First-principles data

Calculations on CrLu₃Nd₃SbTe [P6̄] (double counting: fixed, bands: r2scan, kelvin: 600) with r²SCAN+DMFT at 600 K with a fixed double counting, paramagnetic (remark: 4f levels left out; 4f moments left out) yield a PM-state E_gap (DMFT) of 0.0 eV, a m*/m_DFT from DMFT of 1.18, a Sommerfeld constant per formula unit calculated within DMFT of 26.3 mJ/(mol K²), a DMFT long-time local moment along one axis in the paramagnetic state, maximum over sites of 0.84 μB and a largest instantaneous local magnetic moment along one axis from DMFT of 2.35 μB.
Calculations on Co₃Hf [R3̄m] (double counting: fixed, kelvin: 600) with r²SCAN+DMFT at 600 K with a fixed double counting, paramagnetic yield a PM-state E_gap (DMFT) of 0.0 eV.